{"formula": "amorphous In-Ga-Zn oxide (In:Ga:Zn = 3:1:2)", "case": "In atom (bonded to 5 O; to 6 O without the defect; 2.52 Å from the defect) at an O vacancy (charge 0; the missing O was bonded to 1 In, 1 Ga and 2 Zn; nearest metals Ga at 1.8 Å, Zn at 1.9 Å, Zn at 2.4 Å, In at 2.5 Å and In at 3.4 Å)", "xc": "HSE06 on r²SCAN geometries", "remark": "such values missed their lab check, which had only other elements; a learned potential made the glass", "quadrupole coupling constant C_Q of ¹¹⁵In [MHz]": 354}
{"formula": "a-InGaZnO (In:Ga:Zn = 10:1:1)", "case": "In atom (bonded to 6 O; 3.68 Å from the defect) at interstitial H (charge -1; as a hydroxyl; nearest metals In at 2.6 Å, In at 2.6 Å, In at 2.8 Å, In at 2.9 Å and In at 3.0 Å)", "xc": "HSE06 on r²SCAN geometries", "remark": "such values missed their lab check, which had only other elements; a learned potential made the glass; it may ionize in a larger cell; metals trap two of the electrons, and in HSE06 such forms are almost never as stable as charge +1; includes a lasting rearrangement of the glass", "quadrupole coupling constant C_Q of ¹¹⁵In [MHz]": 172}
{"formula": "InGaZnO₄ in the amorphous phase", "case": "In atom (bonded to 5 O; 3.99 Å from the defect) at interstitial H (charge -1; as a hydroxyl; nearest metals Zn at 2.4 Å, Zn at 2.5 Å, Zn at 2.6 Å, In at 2.6 Å and Ga at 2.8 Å)", "xc": "LAK on r²SCAN geometries", "remark": "such values missed their lab check, which had only other elements; a learned potential made the glass; it may ionize in a larger cell; metals trap two of the electrons, and in HSE06 such forms are almost never as stable as charge +1", "quadrupole coupling constant C_Q of ¹¹⁵In [MHz]": 107}
{"formula": "a-InGaZnO (In:Ga:Zn = 1:2:1)", "case": "In atom (bonded to 6 O; 3.66 Å from the defect) at an O vacancy (charge 0; the missing O was bonded to 1 Ga and 3 Zn; nearest metals Zn at 1.5 Å, Zn at 1.6 Å, Zn at 1.6 Å, Ga at 2.7 Å and In at 3.5 Å)", "xc": "r2SCAN meta-GGA", "remark": "such values missed their lab check, which had only other elements; a learned potential made the glass", "quadrupole coupling constant C_Q of ¹¹⁵In [MHz]": -201, "electric field gradient asymmetry parameter": 0.85}
{"formula": "amorphous indium gallium oxide with an atomic In:Ga ratio of 1:5", "case": "In atom (bonded to 6 O; 3.95 Å from the defect) at an O vacancy holding one H (charge +1; as H on metal; the missing O was bonded to 3 Ga; nearest metals Ga at 1.8 Å, Ga at 2.2 Å, Ga at 2.3 Å, Ga at 2.8 Å and Ga at 3.4 Å)", "xc": "HSE06 on r²SCAN geometries", "remark": "such values missed their lab check, which had only other elements; a learned potential made the glass; the sign means little, as η is near 1", "quadrupole coupling constant C_Q of ¹¹⁵In [MHz]": -136}
{"formula": "a-InGaZnO (In:Ga:Zn = 2:1:3)", "case": "In atom (bonded to 6 O at 2.12 to 2.28 Å), defect-free, melt-quenched sample 1", "xc": "LAK on r²SCAN geometries", "remark": "such values missed their lab check, which had only other elements; a learned potential made the glass", "quadrupole coupling constant C_Q of ¹¹⁵In [MHz]": -192}
{"formula": "a-InGaZnO (In:Ga:Zn = 5:1:3)", "case": "In atom (bonded to 5 O at 2.11 to 2.29 Å), defect-free, melt-quenched sample 4", "xc": "r2SCAN meta-GGA", "remark": "such values missed their lab check, which had only other elements; a learned potential made the glass", "quadrupole coupling constant C_Q of ¹¹⁵In [MHz]": -172, "electric field gradient asymmetry parameter": 0.60}
{"formula": "a-InGaZnO (In:Ga:Zn = 4:2:3)", "case": "In atom (bonded to 6 O at 2.14 to 2.28 Å), defect-free, melt-quenched sample 2", "xc": "r2SCAN meta-GGA", "remark": "such values missed their lab check, which had only other elements; a learned potential made the glass", "quadrupole coupling constant C_Q of ¹¹⁵In [MHz]": 89, "electric field gradient asymmetry parameter": 0.73}
{"formula": "amorphous In-Ga oxide (In:Ga = 1:1)", "case": "In atom (bonded to 6 O at 2.04 to 2.38 Å), defect-free, quenched sample 3", "xc": "r2SCAN meta-GGA", "remark": "such values missed their lab check, which had only other elements; a learned potential made the glass", "quadrupole coupling constant C_Q of ¹¹⁵In [MHz]": 260, "electric field gradient asymmetry parameter": 0.82}
{"formula": "a-InGaZnO (In:Ga:Zn = 2:1:2)", "case": "In atom (bonded to 5 O; 3.08 Å from the defect) at interstitial H (charge -1; as a hydroxyl; nearest metals Zn at 2.5 Å, In at 2.7 Å, Ga at 2.7 Å, Ga at 2.9 Å and Ga at 3.0 Å)", "xc": "LAK on r²SCAN geometries", "remark": "such values missed their lab check, which had only other elements; a learned potential made the glass; it may ionize in a larger cell; metals trap two of the electrons, and in HSE06 such forms are almost never as stable as charge +1; includes a lasting rearrangement of the glass", "quadrupole coupling constant C_Q of ¹¹⁵In [MHz]": 224}
{"formula": "amorphous indium gallium oxide with an atomic In:Ga ratio of 3:1", "case": "In atom (bonded to 5 O; 3.19 Å from the defect) at an O vacancy (charge +2; the missing O was bonded to 4 In; nearest metals In at 2.3 Å, In at 2.3 Å, In at 2.5 Å, In at 3.0 Å and In at 3.2 Å)", "xc": "r2SCAN meta-GGA", "remark": "such values missed their lab check, which had only other elements; a learned potential made the glass; includes a lasting rearrangement of the glass; the sign means little, as η is near 1", "quadrupole coupling constant C_Q of ¹¹⁵In [MHz]": 201, "electric field gradient asymmetry parameter": 0.95}
{"formula": "amorphous indium gallium oxide with an atomic In:Ga ratio of 1:2", "case": "In atom (with a share of the trapped electrons; neighbours O at 2.10, 2.17, 2.18, 2.23 and 2.38 Å; nearest metal Ga at 3.06 Å; 2.55 Å from the defect) at interstitial H (charge -1; as a hydroxyl; nearest metals Ga at 2.5 Å, In at 2.6 Å, Ga at 2.7 Å, In at 2.7 Å and In at 3.5 Å)", "xc": "LAK on r²SCAN geometries", "remark": "such values missed their lab check, which had only other elements; a learned potential made the glass; metals trap two of the electrons, and in HSE06 such forms are almost never as stable as charge +1; includes a lasting rearrangement of the glass", "quadrupole coupling constant C_Q of ¹¹⁵In [MHz]": -139, "electric field gradient asymmetry parameter": 0.86}